Computed values

V2Fe4ZnSi [P4/mmm] was studied in DFT-r2SCAN, where its enthalpy of formation equals -0.16 eV/atom.
Within DFT-r2SCAN, InMg₂CuSe₄ [I4̄2m, #121] is found to have a crystal density of 4.43 g/cc, a ΔE vs. competing phases of 20 meV atom⁻¹ and an E_coh of 3.47 eV/atom.
Co2Rh4Be3Al2 [I4mm] was studied in PBEsol+DMFT at 600 K with a fixed double counting, where its magnetic-ion character at the poorer band edge in DMFT, set to 0 if gapless or if a wide band determines the gap equals 0.00 %.
Ni₃WP₄ [Pca2₁, #29] was studied in r²SCAN+rVV10, where its net magnetization equals 0.00 μB/atom.
AlFeLiH₆ [P312, #149] was studied in DFT-r2SCAN, where its crystal density equals 2.08 g/cc and its E_coh equals 2.88 eV/atom.
magnesium metaborate [Pccn, #56] was studied in diffusion Monte Carlo on cohesion (with LDA's fixed nodes, against r²SCAN), where its DMC correction to E_coh equals -0.04 eV/atom.
Within DFT-r2SCAN, Ag₃Sc₂Ge₃ [P4/mmm, #123] is found to have a net magnetization of 0.00 μB/atom.
La2Mg2Te5 [Cmc21] was studied in DFT-r2SCAN, where its enthalpy of formation equals -1.46 eV/atom.
Within r²SCAN+rVV10, Zr3TaS8 [R-3m] is found to have a bulk modulus of 40 GPa.
PdDy₂GeO₆ [P1̄, #2] was studied in DFT-r2SCAN, where its crystal density equals 7.50 g/cc and its ΔE vs. competing phases equals 42 meV atom⁻¹.
Within r²SCAN+U+rVV10, Cu₃CaO₄ [P4/mmm, #123] is found to have a bulk modulus of 118 GPa.
Within r²SCAN+rVV10, LaNbS3 [Pnma] is found to have a bulk modulus of 91 GPa.
Ga₆Se [P1̄, #2] was studied in DFT-r2SCAN, where its V/N equals 21.2 Å³/atom.
Within DFT-r2SCAN, BiLi₂IO₅ [P1̄, #2] is found to have a crystal density of 5.90 g/cc and a ΔE vs. competing phases of 70 meV atom⁻¹.
Within r²SCAN+rVV10, Bi₂Cu₄O [P1, #1] is found to have a net magnetization of 0.00 μB/atom.
Within r²SCAN+rVV10, Cr2SnBi4 [P-1] is found to have a net magnetization of 0.00 μB/atom.